Computed values

| Compound | Case | Method | Remark | Bader charge of the attacked Si [e] | Bader charge of the leaving H [e] |
|---|---|---|---|---|---|
| hydrogenated amorphous silicon carbonitride (a-SiCN:H, 39 at.% H, Si36N22C28H54 cell) | reaction Si-H + NH3 → Si-NH2 + H2 of one molecule with one Si-H bond, at one 1.49 Å bond picked for a low product, with the attacked Si bonded to 1 H, 2 N and 1 C, and the leaving H to 1 Si, before the molecule comes | r²SCAN+rVV10 | the glass is a bond-switching model | 2.91 | -0.68 |